{"formula": "C15H10F3NO2", "sg": "P21", "xc": "HSE", "calculated band gap [eV]": 3.66}
{"formula": "Sc4CuS2", "sg": "Cmcm", "xc": "r²SCAN", "minimum Sc–S interatomic distance [Å]": 2.54, "minimum Sc–Cu interatomic distance [Å]": 2.68}
{"formula": "FrRa2Ni2F9", "sg": "R3m", "xc": "r2SCAN+U", "me* [m_0]": 13.00}
{"formula": "MoNiGa", "sg": "Imma", "xc": "r²SCAN", "number of electrons in occupied 4p states per Ga atom": 2.4, "normalized first moment of the occupied Ga 4p projected density of states about EF [eV]": -4.28}
{"formula": "Sc2O2S", "sg": "P63/mmc", "xc": "r2SCAN + SOC", "VB spin splitting [meV]": 0.00, "linear spin-splitting coefficient for holes [eV Å]": 0.00, "conduction band spin-splitting energy [meV]": 0.00, "coefficient α of the linear-in-k spin splitting in the conduction band [eV Å]": 0.00}
{"formula": "Y3Rh8Cu", "sg": "R3m", "xc": "r²SCAN", "cell volume per atom [Å³/atom]": 17.0}
{"formula": "C9H6N2O3", "sg": "P21/c", "xc": "r2SCAN+rVV10 shifted to the HSE06 gap", "refractive index (589 nm, 27° from c)": 1.72, "refractive index n along [010] at λ = 589 nm": 2.17, "refractive index for 589 nm light polarised at an angle of 59° to the a-axis": 2.18}
{"formula": "Y5ScIn3", "sg": "P-62m", "xc": "r²SCAN", "net magnetization [Bohr magnetons per atom]": 0.30}
{"formula": "CeHf7O16", "sg": "P1", "xc": "r²SCAN", "number of electrons in occupied 5d states per Ce atom": 1.4, "mean energy of the filled cerium 5d states measured from the valence band edge [eV]": -3.41, "number of electrons in occupied 4f states per Ce atom": 0.9, "mean energy of the filled cerium 4f states measured from the valence band edge [eV]": -1.64, "number of electrons in occupied 5d states per Hf atom": 1.6, "mean energy of the filled hafnium 5d states measured from the valence band edge [eV]": -3.34}
{"formula": "SrAlSn2", "sg": "P21/m", "xc": "r²SCAN", "real part ε1 of the complex permittivity for 633 nm light": 14, "dielectric loss factor ε″ at 633 nm wavelength": 18}
{"formula": "Sr2CuO2F", "sg": "R-3m", "xc": "r²SCAN", "minimum Cu–O interatomic distance [Å]": 1.80, "minimum Sr–O interatomic distance [Å]": 2.38, "minimum Sr–F interatomic distance [Å]": 2.78}
{"formula": "LaMgIn2", "sg": "P4/mmm", "xc": "r²SCAN", "La 5d PDOS at EF (states/eV/La atom)": 0.63, "La 4f PDOS at EF (states/eV/La atom)": 0.058, "In 5s PDOS at EF (states/eV/In atom)": 0.028, "In 5p PDOS at EF (states/eV/In atom)": 0.28}